crystal; space group; system; functional; remark; result; experimental value
Mo₂WNbS₈; Pmm2; uniaxial strain ε = -3% along [100]; PBE+D3(BJ); doubtful; density of states within about 0.4 eV of the Fermi level 0.234 states/eV per atom; -
TiReS3Se; P3m1; -; LDA; doubtful: differences from other cells or methods may come from unequal k-meshes, smearings or other settings; "density of states within about 0.2 eV of the Fermi level 0.835 states/eV per atom; largest spin moment on one atom 0.000 μB"; -
Sn₂CdPbS₄; C2/m; -2.25% isotropic strain within the (100) plane; PBEsol; -; "lattice constant a 13.59 Å; lattice constant b 3.959 Å; lattice constant c 6.915 Å; density 6.205 g/cm³; mean distance to the nearest neighbour 2.771 Å; shortest distance from Cd to its first shell of neighbours 2.726 Å"; -
CoAg₂GeO₄; P-3m1; -; r2SCAN+rVV10; -; calculated band gap 0.0 eV; -
Mg₂GeZnS₄; P4mm; -; optB88-vdW; doubtful: it includes the strain energy of another functional's geometry; formation energy -1.1 eV/atom; -
Ga₃PAs₂; P3m1; shear strain of +3.38% between the [1-100] and [0001] directions; PBEsol; -; "energy relative to the unstrained cell 3.273 meV/atom; shear stress 1.439 GPa"; -
TlAg; P4/mmm; -; RPBE; -; formation energy 0.1 eV/atom; -
ordered In₀.₅Ga₀.₅Te; I222; -1% isotropic strain within the (100) plane; PBE; -; "lattice constant a 7.014 Å; lattice constant b 8.288 Å; lattice constant c 8.374 Å; density 6.000 g/cm³; mean distance to the nearest neighbour 2.903 Å; shortest distance from In to its first shell of neighbours 2.842 Å"; -
Ti₃SiO₈; C2/m; -; LAK; -; calculated smallest direct gap 2.014 eV; -
GaLuPAs; Pmm2; +1.6% biaxial strain parallel to (010), zero out-of-plane strain; PBEsol; without LO-TO splitting; highest zone-center phonon 301 cm-1; -
Sr3FeNiO6; R-3c; -; PBE+U; -; largest spin moment on one atom 4.230 μB; -
ZrW₃GeSi₇; I4mm; -; PET-OMAD-S (machine-learned potential); without LO-TO splitting; highest zone-center phonon 387 cm-1; -
beta-Sn₃N₄; -; -; PBEsol; -; "shear modulus (Hill average) 31.35 GPa; Young's modulus (Hill average) 86.22 GPa; elastic constant C11 142.8 GPa; elastic constant C12 108.8 GPa; elastic constant C13 71.45 GPa; elastic constant C33 257.6 GPa"; Sn3N4 (γ, spinel, Fd-3m): shear modulus = 64 GPa (nanoindentation)
Cr3NbN4; P4/mmm; on the lattice of Ti3NbN4; revPBE; -; magnetic moment 1.0 μB/atom; -
W3SnS4Te4; P3m1; -; LDA; doubtful: it includes the strain energy of another functional's geometry; formation energy -0.4 eV/atom; -
monoclinic ZrO₂; P2₁/c; -; mBJ; -; calculated band gap 4.6 eV; band gap = 5.83 eV (monoclinic, direct)
Ni₂Pt₇Co₃Fe₂; P4mm; -; SevenNet-0 (machine-learned potential); -; formation energy -0.1 eV/atom; -
CrSrB₃O₇; Cmme; -; PBE+U; -; "lattice constant a 8.138 Å; lattice constant b 12.05 Å; lattice constant c 4.599 Å"; -
Hg6S3Se2Te; P3m1; -; rev-vdW-DF2; -; volume 30 Å³/atom; -
ordered Cs₀.₅Rb₀.₅Ga₃; Cm; shear strain of +1.8% between the [010] and [100] directions; PBEsol; -; "mean distance to the nearest neighbour 2.812 Å; shortest distance from Rb to its first shell of neighbours 3.566 Å; longest distance from Rb to its first shell of neighbours 4.164 Å"; -
hexagonal GaMn₃; -; -; PBE; not the ground state; volume 12 Å³/atom; -
Ni₂Co₃Si₁₀; Immm; -; SevenNet-l3i5 (machine-learned potential); -; formation energy -0.5 eV/atom; -
TiZr₂Sr₃O₉; Cmmm; shear strain of +1.5% between the [010] and [100] directions; PBEsol; -; "hole mass (harmonic mean over directions) 1.385 m_e; energy relative to the unstrained cell 0.790 meV/atom; shear stress 1.419 GPa"; -
MoWS₂Se₂; P-6m2; at a pressure of 6 GPa; PBE+D3(BJ); -; lowest optical phonon at the zone centre (negative if imaginary) 47.90 cm⁻¹; -